compound & symmetry & theory & mean atomic volume [Å³/atom] \\
\hline
trigonal NbTi4ZrN6 & P3m1 & DFT-PBEsol & 10 \\